First-principles data

α-In2Se3-type monolayer In2Se2Te (Se-In-Se-In-Te, bottom to top), relaxation started from the polar configuration with the tetrahedral metal site below the octahedral one by r2SCAN+rVV10 (remark: not checked against measurements; rough, as the gap is nearly or fully closed; another form is lower than the polar one) → closest In–Se contact around 4-coordinate In 2.52 Å, longest In–Se contact around In in 4-fold coordination 2.67 Å, In–Te distance, CN(In) = 6 2.84 Å, In–Se distance, CN(In) = 6 2.90 Å
one In atom on free-standing monolayer 1H-WSe2 with a vacancy of one W and three of its Se neighbours (cut from the upper face), where it lands from above by r2SCAN+rVV10 → shortest In–Se interatomic distance 3.24 Å